DFT results

## LiGeTaO5 (P21/c)
r²SCAN results
shear modulus: 58 GPa
Young's modulus: 148 GPa